Simulation summary

At the HSE12 level, RuAl2 (Fddd) shows a theoretical minimum direct energy gap of 1.921 eV.

At the HSE06 level, AgCuCl6 (R-3) (at 4.5 GPa) (remark: doubtful) shows a theoretical minimum direct energy gap of 0.506 eV.